First-principles data

Formula	System	Method	Length of the shortest copper–copper bond [Å]	Longest Cu-Cu bond distance [Å]	Substrate–adsorbate bond distance d(Cu–Al) [Å]
pristine Cu(111)	surface Cu atom (bonded to 9 Cu, and to Al of the adsorbate; 0.1 Å above the adsorbate-free surface's top heavy atom; one of 2 alike) beside intact adsorbed AlBr3, at a coverage of 1.14/nm²	r2SCAN+rVV10	2.48	2.57	2.61